## Ni2Si (#62), free-standing 1.05 nm thick (001) film, 18 atomic layers, both faces Ni-terminated and cut 0.64 Å above the next Si layer
RPBE on rescaled r²SCAN geometries results
remark: not checked against measurements
energy per atom relative to the bulk crystal at 0 K: 0.230 eV/atom
energy relative to bulk, normalised to the nominal surface area (T = 0 K): 1.75 J/m^2

## amorphous InGaZnO_x (In/Ga/Zn molar ratio 1/1/2), Ga atom (bonded to 4 O at 1.84 to 1.95 Å), defect-free, quenched sample 8
HSE06 on r²SCAN geometries results
remark: such values missed their lab check; a learned potential made the glass
C_Q (e²qQ/h) of ⁷¹Ga: -21.6 MHz

## the reaction I2* → 2 I* on Ni/Si-terminated NiSi(111) precovered with 13.0 O per nm², 1.16 nm² cell
harmonic transition-state theory on rev-vdW-DF2 results
remark: this method missed its lab check on clean surfaces' barriers; the surface itself rearranges; the layer rearranges into a lower form than its reference; an adsorbed state may be short-lived; the layer has a lower arrangement that the search missed; counts from the reactant's rearranged layer; the top may be too high, as its layer is in a higher form than the reactant's; may include a further rebuilding of the surface; only an estimate, as no saddle converged
log10 of the forward rate constant in s⁻¹ at 200 °C: 10.3
log10 of the forward rate constant in s⁻¹ at 300 °C: 10.7
log10 of the forward rate constant in s⁻¹ at 400 °C: 10.9

## clean monoclinic ZrO2(-111) surface, Cl atom (in Cl5W; bonded to W; Cl-W 2.27 Å; one of 2 alike) of reacted WCl6 (split into Cl5W (on O and Zr) and Cl (on Zr)), coverage 0.75 per nm²
HSE06 ΔSCF on r²SCAN+rVV10 geometries results
remark: its lab check passed, but had no case like this; other products may be lower; less sure, as electrons probably drifted into a level that the hole pulls down
Cl 2p3/2 BE (vs. E_vac of the adsorbate-free surface, one-point calibration to experiment): 204.78 eV

## ordered In0.125Al0.875N (#8), Pt_Al center, an ordered alloy, on the 2a site with 4 N neighbours at a mean 1.91 Å
G0W0 from r²SCAN + r²SCAN relaxation energies results
remark: spin-orbit coupling matters here, and is left out; less sure for a partly filled d or f shell; an unsure finite-size correction; the host's gap may be too narrow; not converged with the cell's size; not checked against measurements
ε(2−/3−) − E_v: 4.29 eV

## hydroxylated (0001) surface of wurtzite ZnO with 5.6 bridging OH groups per nm², surface Zn atom (bonded to 4 O; 1.3 Å below the adsorbate-free surface's top heavy atom; one of 2 alike) beside intact adsorbed BF3, coverage 0.92 per nm²
r²SCAN on r²SCAN+rVV10 geometries results
remark: the slab has an unscreened polarization field; a bond of the surface opens
Q_Bader of Zn (ground state): 1.30 e
net Bader charge of the core-ionized zinc atom, core-hole charge included: 1.88 e
highest minus lowest initial-state Zn 2p3/2 core-level shift (CLS) among like atoms: 0.23 eV

## Pt2Al3 (P-3m1), free-standing 0.76 nm diameter [2-1-10] nanowire, 12 atoms per repeat, as Al7Pt5, 300 K, current along the wire
PBEsol on rescaled r²SCAN geometries results
remark: not checked against measurements
ballistic conductance at E − E_F = -0.2 eV: 3.51 G₀
ballistic conductance at E − E_F = -0.1 eV: 2.49 G₀
ballistic conductance at E − E_F = +0.1 eV: 4.43 G₀
ballistic conductance at E − E_F = +0.2 eV: 3.59 G₀

## zinc-blende GaP (#216), N_P–V_P pair, charge 0, spin 1/2, about C1 symmetry, nucleus: P with 4 Ga at 2.34 to 2.44 Å, 2.44 Å from the atom with the most spin
DD-PBE0 on HSE06 geometries results
remark: this charge is never the stable one
Voronoi spin population of the atom: 0.067 electrons

## gaseous Sc(SH)2, name: bis(sulfanyl)scandium
binary-encounter-Bethe (BEB) theory on G0W0 levels//ωB97X-D3(BJ) results
remark: not checked against measurements
peak electron-impact total ionization cross section (TICS): 13.5 Å²
E(σ_max) for electron-impact ionization: 58 eV

## vitreous As2Se3, reaction Se-Se + HF → Se-F + H-Se of one molecule with one Se-Se bond, at one 2.35 Å bond picked for a low transition state, for a low product and as typical, with the attacked Se bonded to 1 Se and 1 As, and the leaving Se to 1 Se and 1 As at an angle of 101° to the bond, at the transition state
r²SCAN+rVV10 results
remark: a learned potential made the glass; other bonds change too; the highest of 2 saddles; the attacked bond doesn't fully break
imaginary vibrational frequency with the remaining glass atoms frozen: 127 cm-1
Se(attacked)–Se(leaving) distance: 2.48 Å
Se···F separation of the attacked centre and the guest molecule's F: 2.30 Å
distance between the F of the molecule and the transferred H: 4.44 Å
distance d(Se–H) between the leaving and transferred atoms: 1.49 Å

## amorphous InZnO_x (In/Zn = 1/3), O atom (bonded to 3 In and 1 Zn; 3.50 Å from the defect) at an O vacancy with one H 2.4 Å away (charge -1; as H on metal; the missing O was bonded to 1 In and 3 Zn; the metals nearest to the vacant site are In at 1.7 Å, Zn at 1.8 Å, Zn at 2.0 Å, Zn at 2.3 Å and In at 3.3 Å)
LAK on r²SCAN geometries results
remark: such values missed their lab check; a learned potential made the glass; it may ionize in a larger cell; metals trap two of the electrons, and in HSE06 such forms are almost never as stable as charge +1
nuclear quadrupole coupling constant C_Q of ¹⁷O: 3.74 MHz

## bixbyite In2O3 (#206), Co_In center, charge -1, spin 3/2, on the In site with 6 O at a mean 2.19 Å, about C2 symmetry, nucleus: O with 3 In at 2.11 to 2.19 Å and 1 Co at 2.21 Å, 2.21 Å from the atom with the most spin, mean of 2 alike
HSE results
isotropic ¹⁷O HFCC: -10.7 MHz
¹⁷O dipolar hyperfine coupling T (A∥ = a_iso + 2T): -2.13 MHz
¹⁷O quadrupolar coupling constant C_Q: -1.60 MHz
asymmetry parameter η: 0.30
Voronoi spin population of the atom: 0.033 electrons
atomic s spin population ρ_s (PAW sphere): 0.004 electrons

## the reaction ZnCl2* → ZnCl* + Cl* on Ru(0001) precovered with 15.7 Zn per nm², 1.02 nm² cell
r²SCAN+rVV10//rev-vdW-DF2 results
remark: the same calculation in rev-vdW-DF2 missed its lab check on clean surfaces' barriers
activation energy from the adsorbed reactant: 0.03 eV
reverse activation energy relative to the separately adsorbed products: 0.24 eV
apparent activation barrier, referenced to the gas-phase reactant: -1.21 eV

## Cl2 precursor or reactant on an unpassivated monoclinic HfO2(001) surface, coverage 0.95 per nm², intact
RPBE-D3//r²SCAN+rVV10 results
remark: not checked against measurements; partly dissociated, with a bond stretched by over 18%; the surface is metastable, as it has a lower form; at best metastable, as a reacted form is lower in r2SCAN+rVV10; a bond of the surface opens
E_ads (negative for stable adsorption): -0.57 eV

## polar orthorhombic (Pca21) ZrO2 with Mg on 6.25% of the cation sites and compensating vacancies on 3.12% of the O sites, (001) film at +2% biaxial strain, one quasi-random Zr30Mg2O62 cell, uniform polarization reversal with oxygen crossing the cation planes, through Pbcm
r²SCAN+rVV10 results
remark: includes an atom's hop to another site
volume per cation at the transition state: 33.89 Å³
calculated bandgap (at the transition state): 3.55 eV

## Ge at the Σ13 (320)[001] symmetric tilt grain boundary in fcc Cu, most stable site, one solute atom per 0.69 nm²
r²SCAN results
nearest Cu neighbour distance from the Ge solute: 2.28 Å
atoms-in-molecules (AIM) charge of the Ge solute atom: -0.03 e
Voronoi volume V_V of solute Ge: 11.7 Å³

## the aqueous cleavage of the Si-N bond of SiF3-NHSi(NH2)3 (a cluster model of silicon nitride) by F⁻, 3 further explicit waters, etchant at 1 mol/L, associative path
r²SCAN-D4/SMD//B3LYP-D4 results
remark: this method missed its lab check; ωB97M-V's Si-N barriers are far below those from measured etch rates
Δ‡G at 25 °C (greatest increase from the reactants or any preceding local minimum): 38.5 kJ mol⁻¹
base-10 logarithm of the per-bond Eyring rate in s⁻¹ at 25 °C and an etchant concentration of 1 mol L⁻¹: 6.0

## amorphous GaZnO_x (Ga/Zn = 5/1), Ga atom (with a share of the trapped electrons; neighbours O at 1.85, 1.97 and 2.01 Å; nearest metal Ga at 2.51 Å; 1.44 Å from the defect) at an O vacancy (charge 0; the missing O was bonded to 3 Ga; nearest metals Ga at 1.3 Å, Ga at 1.4 Å, Ga at 3.0 Å, Ga at 3.2 Å and Ga at 3.5 Å)
r²SCAN results
remark: a learned potential made the glass; includes a lasting rearrangement of the glass
Δn_s in the atomic sphere relative to the same atom without the defect: 0.09

## the reaction CH4* → CH3* + H* on Al/Co-terminated CoAl(110) precovered with 6.6 Al(CH3) per nm², 0.91 nm² cell
r²SCAN+rVV10//rev-vdW-DF2 results
remark: not checked against measurements; the layer rearranges into a higher form than its reference, and a lower one may exist; the slab's lower magnetic state isn't used
reaction energy E_rxn, non-interacting separate adsorbates: 0.48 eV

## dissociation of adsorbed SiH3Cl into SiH2Cl* and H* on Si-terminated NbSi2(10-12) bearing 3.9 N(CH3)2 per nm², 1.53 nm² cell
RPBE//rev-vdW-DF2 results
remark: an adsorbed state may be short-lived; the layer rearranges into a higher form than its reference, and a lower one may exist; the reactant is unbound in this method, so this means little
activation energy from the adsorbed reactant: 0.70 eV

## cubic Y2O3 (#206), Al_Y–Al_Y pair, charge +1, spin 1/2, on the Y site with 6 O at a mean 2.28 Å and the Y site with 6 O at a mean 2.28 Å, about C1 symmetry, nucleus: Al with 5 O at 1.85 to 1.97 Å, part of the defect, 1.97 Å from the atom with the most spin
r²SCAN on HSE06 geometries results
remark: a lower, rearranged state exists
aluminum-27 nuclear quadrupole coupling eQV_zz/h: 2.90 MHz
Voronoi spin population of the atom: -0.010 electrons

## hydroxylated α-cristobalite SiO2(101) (single silanols, 4.9 OH/nm²), band of the bend of CH bonded to two C and Hf (mixed with the C-C stretch of CH bonded to two C and Hf; the 4th highest in wavenumber of 6 such; 4 modes per cell) at the reacting site before the step O-Hf(C5H5)2Cl* + H2O → O-Hf(C5H5)2(OH)* + HCl (earlier: HfCp2Cl2 binds at O-H and loses Cl as HCl), 1.6 nm² cell
GGA-PBEsol results
remark: not checked against measurements; rough, from few k-points
IR intensity per cell summed over both in-plane directions: 52 km/mol

## a Ge dangling bond (backed by two Ge and one Si) near the interface of SiO2 on relaxed Si0.25Ge0.75(001), 0.5 Å into the Si0.25Ge0.75 from interface 2, total charge 0, reaction: Ge-H → bare Ge + H in a nearby bond
RPBE results
remark: one path at one site in one model; the same calculation in HSE06 missed its lab check
total-energy change from initial to final state: 1.19 eV

## gas-phase reaction SiBr3F + HF → SiBr2F2 + HBr
CCSD(T)//ωB97X-D3(BJ) results
remark: the same calculation in ωB97M-V missed its lab check on activation energies; its basis overbinds saddles with such heavy atoms, so the barrier is probably too low
enthalpic barrier at 298 K from infinitely separated reactants along the singlet reaction path: 116.8 kJ mol⁻¹